First-principles data

compound & symmetry & system & functional & surface energy per unit area [J/m²] \\
\hline
RbGeF$_2$Cl (0 1 0) & P2$_1$/m, no. 11 & thickness t = 9.0 Å & r²SCAN & 0.16 \\